Simulation summary

Within DFT-PBEsol, double perovskite Sr2CoOsO6 [No. 87] is found to have a net magnetic moment μ of 0.42 μ_B/atom. V2MoRuCN [No. 5] was studied in rev-vdW-DF2, where its density of states within about 0.4 eV of the Fermi energy equals 0.663 states/eV per atom. Neutral Ir_Mo in MoIr2Co [No. 139] (32-atom cell) was studied in DFT-r2SCAN, where its average outward displacement of the defect's nearest neighbors equals -0.001 angstrom and its maximum displacement of a host atom from its unrelaxed position equals 0.016 angstrom. Bi_Te in chalcopyrite AgInTe2 (1 in 16) was studied in DFT-r2SCAN (remark: doubtful: the k-mesh, or the interpolation on it, may be too coarse), where its length of lattice vector a equals 6.553 angstrom and its cell parameter along the c axis equals 12.77 angstrom.